First-principles data

Formula, Symmetry, Method, Remark, Formation energy per atom [eV per atom]
C6H4BClF3NO2, C2/c, r²SCAN+D3(BJ), -, -0.8
NbRuCo, P6₃/mmc, r²SCAN+rVV10, -, -0.2
SnGa₄S₇, Pc, DFT-PBEsol, -, -0.7
B20 CoGe, P213, BLYP, doubtful: it includes the strain energy of another functional's geometry, 0.1
MnNi2Sb, P4/mmm, DFT (r2SCAN), -, -0.2
Ta₅CN₄, R3̄m, DFT (LDA), -, -1.2
AgCu₃, P4/nmm, DFT (r2SCAN), -, 0.1
Ga₅Al₃As₈, Amm2, PET-OMAD-S (machine-learned potential), -, -0.4
PbAl₂SnO₆, Amm2, DFT (r2SCAN), -, -2.3
LaLu₅Ru₄Ni₂, I4/mmm, DFT-PBEsol, -, -0.4
Co3PtSe4S4, C2/m, MS-PBEl, doubtful: it includes the strain energy of another functional's geometry, -0.3
Nb₁₅Sn, Pm3̄m, DFT-PBEsol, -, 0.0